First-principles data

The (010) surface of BaSr2RhO5 (space group Immm) (8.9 Å film) was studied in r²SCAN+D3(BJ)-ATM, where its surface energy per unit area equals 1.66 J/m2.
a (110)-oriented tetragonal LaCaS2 surface (space group P4/mmm) (8.6 Å film) was studied in PBEsol, where its surface energy per unit area equals 0.58 J/m2.
Within HSE12s, a (010)-oriented monoclinic Nb2TaHf3C6 surface (space group C2/m) (14.4 Å film) (remark: doubtful: it includes the strain energy of another functional's geometry) is found to have a surface energy per unit area of 3.65 J/m2.
a (100)-oriented orthorhombic CuLuO3 surface (space group Pnma) (6.1 Å film) was studied in r²SCAN+D3(BJ)-ATM, where its surface energy per unit area equals 1.36 J/m2.